First-principles data

Ni4Pt4Cu [I4/mmm]
functional: r2SCAN
theoretical band gap: 0.00 eV

Ni2RuPt [P4/mmm]
functional: r2SCAN
colour CIELAB (L*): 90
colour CIELAB (a*): 2
colour CIELAB (b*): 2
colour CIELAB (C*): 2

MgAg4Zn8 [Pmm2]
functional: r2SCAN
plasma frequency: 6.90 eV
rms Fermi velocity: 10.6 ×10⁵ m/s
resistivity times mean free path: 11.5 ×10⁻¹⁶ Ω m²
lowest plasma frequency: 5.87 eV
highest plasma frequency: 7.79 eV
resistivity times mean free path along best axis: 9.57 ×10⁻¹⁶ Ω m²

Ba2InF8 [P-1]
functional: r2SCAN
field gradient Vzz (Ba): 6.87 ×10²¹ V/m²
field gradient's asymmetry (Ba): 0.59
quadrupole coupling size (Ba): 39.2 MHz
highest NQR line (Ba): 20.7 MHz
field gradient Vzz (In): -6.59 ×10²¹ V/m²
field gradient's asymmetry (In): 0.42

Cs4Th3PuS8 [R-3m]
functional: r²SCAN+rVV10
nearest neighbours (Th–S): 2.83 Å
nearest neighbours (Pu–S): 2.87 Å
nearest neighbours (Cs–S): 3.45 Å

Y2SnI2 [P-3m1]
functional: HSE06
theoretical least direct gap: 0.83 eV
theoretical band gap with spin-orbit coupling: 0.06 eV
theoretical least direct gap with spin-orbit coupling: 0.81 eV

CaV4O8 [C2/m]
functional: r²SCAN+U
Curie temperature: 43 K
mean field temperature: 134 K
Curie Weiss temperature: 99 K
magnon bandwidth: 105 meV

V5WMn6 [Cmmm]
functional: r2SCAN
site moments (W): -0.95 μB

Pt2ZrAl [P63/mmc]
functional: r2SCAN
formation energy: -1.24 eV/atom

Hf2S3 [Cc]
functional: r2SCAN
mean Bader charge (Hf): 1.96 e
mean Bader charge (S): -1.31 e

Pd6PtZn2 [P42/mnm]
functional: r2SCAN
states at the Fermi level: 0.88 per eV per atom

RbK2Mg2F7 [I4/mmm]
functional: r2SCAN
formation energy: -3.46 eV/atom